Calculated properties

| Crystal | Space group | Case | Theory | Remark | Axial ⁹¹Zr hyperfine coupling b (A∥ = a + 2b) [MHz] |
|---|---|---|---|---|---|
| monoclinic zirconium(IV) oxide | P2_1/c | F_O-H_i associate, charge +1, spin 1/2, on the O site with 3 Zr at a mean 2.09 Å, about C1 symmetry, nucleus: Zr with 6 O at 2.11 to 2.21 Å and 1 F at 2.23 Å, with the most spin | r2SCAN on HSE06 geometries | hardly checked against measurements for such a metal; this charge is never the stable one; the orbital term is left out, and may be large; the isotropic part lacks core polarization; in a test radical the isotropic part was over 25% off the all-electron value | -11.1 |